ωB97M-V/SMD//B3LYP-D4 gives H3PO4-mediated Si–O bond hydrolysis in SiF3–OSi(OH)2F (SiO2 cluster model) in water (3 further explicit waters, etchant at 1 mol/L, an alternative to the lowest path found, associative path) (remark: this method missed its lab check; rough, as a constrained structure stands in for a saddle) a Gibbs free energy of activation ΔG‡ at 25 °C for the greatest climb from the reactants or any previously reached minimum of 39.0 kJ mol⁻¹.
PBE0-D3(BJ)/SMD//B3LYP-D4 gives the aqueous-phase hydrolysis of the In-P linkage by H3O⁺ in the InCl2(H2O)-PH2 cluster representing InP (3 further explicit waters, etchant at 1 mol/L, hydrolysis) (remark: this method missed its lab check; the metal has fewer neighbors than in many solids, so may react far more easily than its film; the metal may hold too few waters; ωB97M-V's barriers on metals are below measured ones) a Gibbs free energy of activation ΔG‡ at 25 °C for the greatest climb from the reactants or any previously reached minimum of 62.2 kJ mol⁻¹ and a log10 of the reaction rate per bond in 1/s from the Eyring equation at 25 °C with 1 M etchant of 1.9.